DFT results

| Compound | System | Theory | Remark | Si 2p CLS vs. the same atom with the defect absent [eV] |
|---|---|---|---|---|
| SiO₂ on a 4H-SiC(112̄0) substrate | Si atom (bonded to 2 O at 1.64 Å, 1 C at 2.01 Å and 1 Si at 2.48 Å; 1.6 Å from the defect's centre; 1.3 Å into the amorphous SiO2 from the interface) at an O vacancy (charge 0; 1.7 Å into the amorphous SiO2 from the interface) in a stack | HSE06 ΔSCF | atoms' shifts narrowly missed their lab check; one small model of the interface; the frozen core made Si's shifts 12% too large in test molecules | -0.78 |
| SiO2 on Si0.75Ge0.25(001) strained to Si | Si atom (bonded to 3 Si at 2.33 to 2.34 Å and 1 Ge at 2.37 Å; 2.6 Å from the defect's centre; 8.9 Å into the Si0.75Ge0.25 from the interface) at interstitial H (charge -1; 8.9 Å into the Si0.75Ge0.25 from the interface) in a stack | r2SCAN ΔSCF on HSE06 geometries | atoms' shifts narrowly missed their lab check; one small model of the interface; the alloy is an ordered stand-in; the frozen core made Si's shifts 12% too large in test molecules | -0.53 |